First-principles data

1. O7Si2SrTi [No. 63]: DFT (r2SCAN) shear modulus G 50 GPa, tensile modulus 130 GPa
2. Ni2Pd13 [No. 2]: DFT (r2SCAN) shear modulus G 58 GPa, tensile modulus 156 GPa